Compound & Space group & System & Theory & Mean electron mass [m_e] \\
\hline
Sn3SiO8 & Immm & +2.25% biaxial strain in the (001) plane & PBE & 0.19 \\
trigonal BeZn$_3$S$_4$ (beryllium zinc sulfide) & P3m1 & -1% (11$\bar{2}$0) biaxial strain & r2SCAN & 0.24 \\